{"compound": "2H-CuAlO2", "space_group": "P63/mmc", "system": "(10-10) surface, 12.3 Å film", "method": "r2SCAN meta-GGA", "VBM depth below vacuum [eV]": 4.82}
{"compound": "AuCaSb", "system": "film with its surfaces parallel to the (10-10) planes, about 8 Å thick, with silver in place of the outermost gold", "method": "DFT (PBEsol)", "VBM depth below vacuum [eV]": 4.11}
{"compound": "orthorhombic Pb2SeTe(100) surface", "space_group": "Pmn2_1", "system": "t_film = 11.1 Å", "method": "DFT-LDA", "VBM depth below vacuum [eV]": 4.89}
{"compound": "cubic AsAuBi(001) surface", "space_group": "P2_13", "system": "t_film = 6.6 Å", "method": "BLYP", "VBM depth below vacuum [eV]": 4.32}
{"compound": "Br2S2Zr", "system": "2D sheet", "method": "WC", "VBM depth below vacuum [eV]": 6.07}
{"compound": "In2SeS", "space_group": "Pmn21", "system": "sheet, 3 layers", "method": "HSE06+D3", "VBM depth below vacuum [eV]": 6.19}
{"compound": "Ca2MgO3", "space_group": "Immm", "system": "(001) surface, 19.5 Å film", "method": "HSEsol", "VBM depth below vacuum [eV]": 4.16}
{"compound": "orthorhombic GeSbTe", "space_group": "Pnna", "system": "2D sheet, 2-layer", "method": "HISS", "VBM depth below vacuum [eV]": 5.64}
{"compound": "LiSrP", "space_group": "P-6m2", "system": "(11-20) surface, 8.5 Å film", "method": "TASK", "VBM depth below vacuum [eV]": 2.50}
{"compound": "monoclinic BiSbSe2Te", "space_group": "P2_1/m", "system": "2D sheet, 1-layer", "method": "TM", "VBM depth below vacuum [eV]": 5.65}
{"compound": "orthorhombic CdO3Sr2(001) surface", "space_group": "Immm", "system": "t_film = 10.4 Å", "method": "HSE06 hybrid DFT", "VBM depth below vacuum [eV]": 3.37}
{"compound": "monoclinic Al2As5GaIn2(100) surface", "space_group": "C2", "system": "t_film = 9.2 Å", "method": "r2SCAN meta-GGA", "VBM depth below vacuum [eV]": 4.77}